DFT results

Ba2 Ge1 S5 (Cm, no. 8) was studied in r2SCAN+rVV10 shifted to the HSE06 gap, where its calculated onset energy in excess of the band gap Eg equals 0.41 eV, its E_onset (direct absorption, α = 10/μm) equals 3.96 eV, its direct contribution to the absorption coefficient at 589 nm equals 0.00 per μm and its photovoltaic efficiency limit of a 0.5 μm film from direct optical transitions equals 6.4 %.